formula	space group	functional	density of states within about 0.2 eV of the Fermi level [states/eV per atom]	spin polarisation near the Fermi level [%]	largest spin moment on one atom [μB]
tetragonal AgNi₂Co₃	P4/mmm, #123	vdW-DF-cx	1.286	-77.51	1.732